Calculations on a Ga atom (neighbours O at 1.81, 1.85, 1.85 and 1.93 Å; nearest metal Zn at 2.88 Å; 6.28 Å from the defect) at an O vacancy holding one H (charge 0; as H on metal; the missing O was bonded to 1 In, 1 Ga and 1 Zn; nearest metals Zn at 1.8 Å, In at 2.4 Å, Ga at 2.8 Å, In at 3.2 Å and Zn at 3.4 Å) in low-density amorphous structure of InGaZnO₄ at 5.53 grams per cubic centimetre with DFT (r2SCAN) (remark: a learned potential made the glass; it may ionize in a larger cell; this form is never the stable one in HSE06) yield a local s spin magnetization inside the PAW sphere of 0.003 electrons, an on-site p spin magnetisation within the PAW radius of 0.001 electrons and a d-projected spin population within the atomic PAW sphere of 0.001 electrons.